{"compound": "Nb4CuAg", "space_group": "P4mm", "method": "PET-OMAD-S (machine-learned potential)", "Γ-point frequency of the computational cell's topmost phonon branch [1/cm]": 222.3, "ΔE_mix vs. P4/nmm Nb2Cu and P4/nmm Nb2Ag [meV atom⁻¹]": 7.501}
{"compound": "Cs2CdZn2O4", "space_group": "No. 12", "method": "DFT-PBEsol", "Γ-point frequency of the computational cell's topmost phonon branch [1/cm]": 455.8}
{"compound": "Cd2AlPO2", "space_group": "No. 36", "method": "r2SCAN+D3(BJ)", "Γ-point frequency of the computational cell's topmost phonon branch [1/cm]": 706.5}
{"compound": "Ag3AlGa2Se6", "space_group": "No. 157", "method": "PET-OMat-S (machine-learned potential)", "Γ-point frequency of the computational cell's topmost phonon branch [1/cm]": 276.0}
{"compound": "Sc2SeO", "space_group": "No. 166", "method": "SevenNet-l3i5 (machine-learned potential)", "Γ-point frequency of the computational cell's topmost phonon branch [1/cm]": 492.1}
{"compound": "NaLiCa2SbP", "space_group": "No. 6", "method": "DFT-HSE06", "Γ-point frequency of the computational cell's topmost phonon branch [1/cm]": 340.5}
{"compound": "CuHg2GaTe3S", "space_group": "No. 1", "method": "DFT-r2SCAN", "Γ-point frequency of the computational cell's topmost phonon branch [1/cm]": 311.2, "ΔE_mix vs. I-4 CuHg2GaTe4 and I-4 CuHg2GaS4 [meV atom⁻¹]": 18.45}
{"compound": "CdZnAl2In2O8", "space_group": "No. 8", "method": "DFT-HSE06", "Γ-point frequency of the computational cell's topmost phonon branch [1/cm]": 737.9, "ΔE_mix vs. R3m CdZnIn4O8 and R3m CdZnAl4O8 [meV atom⁻¹]": 77.56}
{"compound": "fluorite-type platinum dialuminide", "space_group": "No. 225", "method": "PET-MAD-S 1.6 (machine-learned potential)", "Γ-point frequency of the computational cell's topmost phonon branch [1/cm]": 321.6}
{"compound": "Zn2SSe", "space_group": "I-42d", "method": "MACE-MPA-0 (machine-learned potential)", "Γ-point frequency of the computational cell's topmost phonon branch [1/cm]": 286.2}
{"compound": "RbLi2Bi", "space_group": "Pmmn", "method": "PBEsol+SOC", "remark": "doubtful: differences from other cells or methods may come from unequal k-meshes, smearings or other settings", "Γ-point frequency of the computational cell's topmost phonon branch [1/cm]": 367.9}
{"compound": "cubic boron monoarsenide", "space_group": "No. 216", "method": "DFT-r2SCAN", "Γ-point frequency of the computational cell's topmost phonon branch [1/cm]": 739.1}
{"compound": "Na2PtI2Br4", "space_group": "No. 2", "method": "r2SCAN+D3(BJ)", "Γ-point frequency of the computational cell's topmost phonon branch [1/cm]": 223.5, "ΔE_mix vs. R-3 Na2PtI6 and R-3 Na2PtBr6 [meV atom⁻¹]": 6.304}
{"compound": "CdSbS2Br", "space_group": "C2/m", "method": "DFT-r2SCAN", "Γ-point frequency of the computational cell's topmost phonon branch [1/cm]": 324.8}
{"compound": "AgSn2", "space_group": "I4/mcm", "method": "HISS", "remark": "doubtful: differences from other cells or methods may come from unequal k-meshes, smearings or other settings", "Γ-point frequency of the computational cell's topmost phonon branch [1/cm]": 148.9}
{"compound": "CsK2Rb2F5", "space_group": "C2/m", "method": "DFT-r2SCAN", "Γ-point frequency of the computational cell's topmost phonon branch [1/cm]": 248.2, "ΔE_mix vs. C2/m CsRb4F5 and C2/m CsK4F5 [meV atom⁻¹]": 2.918}
{"compound": "AgCdICl2", "space_group": "No. 8", "method": "PET-OMAD-S (machine-learned potential)", "Γ-point frequency of the computational cell's topmost phonon branch [1/cm]": 240.7}
{"compound": "Cd2PbZnSe4", "space_group": "No. 121", "method": "DFT-HSE06", "Γ-point frequency of the computational cell's topmost phonon branch [1/cm]": 191.9}
{"compound": "TiMo2", "space_group": "Fd-3m", "method": "DFT-HSE06", "Γ-point frequency of the computational cell's topmost phonon branch [1/cm]": 369.1, "νH": 0.336, "vL (polycrystal) [km s⁻¹]": 6.374, "polycrystalline transverse sound velocity [km s⁻¹]": 3.170, "Debye temperature ΘD from the average sound velocity [K]": 415.7}
{"compound": "AgMnInTe3", "space_group": "No. 1", "system": "+3% biaxial strain in the (100) plane, other dimensions held", "method": "PET-OMat-S (machine-learned potential)", "Γ-point frequency of the computational cell's topmost phonon branch [1/cm]": 170.7, "strain energy Es [meV atom⁻¹]": 13.93, "mean in-plane stress σ∥ (positive = tensile) [GPa]": 2.068}
{"compound": "AgCuZnSiTe3Se", "space_group": "P1", "method": "DFT-HSE06", "Γ-point frequency of the computational cell's topmost phonon branch [1/cm]": 368.1, "ΔE_mix vs. I-4 AgCuZnSiSe4 and I-4 AgCuZnSiTe4 [meV atom⁻¹]": 10.14}
{"compound": "RbCs2K2F5", "space_group": "No. 12", "method": "DFT-r2SCAN", "Γ-point frequency of the computational cell's topmost phonon branch [1/cm]": 248.6, "ΔE_mix vs. C2/m RbK4F5 and C2/m RbCs4F5 [meV atom⁻¹]": 16.89}
{"compound": "Zn3STe2", "space_group": "Cc", "method": "DFT-PBEsol", "Γ-point frequency of the computational cell's topmost phonon branch [1/cm]": 295.7, "hole effective mass mh* harmonically averaged over directions [m₀]": 0.253}
{"compound": "delafossite YCuO2", "space_group": "R-3m", "method": "DFT-r2SCAN", "Γ-point frequency of the computational cell's topmost phonon branch [1/cm]": 679.5}
{"compound": "plumbous iodide", "space_group": "No. 36", "method": "r2SCAN+rVV10", "Γ-point frequency of the computational cell's topmost phonon branch [1/cm]": 126.9}
{"compound": "MnFeInGa", "space_group": "Pmmm", "method": "DFT-HSE06", "remark": "doubtful", "Γ-point frequency of the computational cell's topmost phonon branch [1/cm]": 233.5, "ΔE_mix vs. P4/mmm MnFeGa2 and P4/mmm MnFeIn2 [meV atom⁻¹]": 27.83}
{"compound": "AuCrS2", "space_group": "R-3m", "system": "-1% biaxial strain in the (10-10) plane", "method": "DFT-r2SCAN", "Γ-point frequency of the computational cell's topmost phonon branch [1/cm]": 438.5, "maximum local spin moment [μB]": 2.857, "strain energy Es [meV atom⁻¹]": 2.874, "mean in-plane stress σ∥ (positive = tensile) [GPa]": -2.409}
{"compound": "GdAlTe2", "space_group": "P1", "method": "DFT-PBEsol", "Γ-point frequency of the computational cell's topmost phonon branch [1/cm]": 296.0, "maximum local spin moment [μB]": 6.966}
{"compound": "Ag2HgSnS2TeSe", "space_group": "Cm", "method": "DFT-r2SCAN", "Γ-point frequency of the computational cell's topmost phonon branch [1/cm]": 305.5, "ΔE_mix vs. Fmm2 Ag2HgSnS2Se2 and Fmm2 Ag2HgSnS2Te2 [meV atom⁻¹]": -0.872}
{"compound": "Be2ZnCdSe4", "space_group": "No. 6", "method": "r2SCAN+D3(BJ)-ATM", "Γ-point frequency of the computational cell's topmost phonon branch [1/cm]": 532.6, "ΔE_mix vs. Pmn21 BeZnSe2 and Pmn21 BeCdSe2 [meV atom⁻¹]": 7.227}
{"compound": "Ti4ZrV3Ge4", "space_group": "No. 121", "method": "PET-MAD-S 1.6 (machine-learned potential)", "Γ-point frequency of the computational cell's topmost phonon branch [1/cm]": 340.1, "ΔE_mix vs. P4/nmm TiVGe and P4/nmm TiZrGe [meV atom⁻¹]": 39.97}
{"compound": "Mg4TeS3", "space_group": "No. 215", "method": "DFT-r2SCAN", "Γ-point frequency of the computational cell's topmost phonon branch [1/cm]": 344.9, "ΔE_mix vs. F-43m MgTe and F-43m MgS [meV atom⁻¹]": 47.94}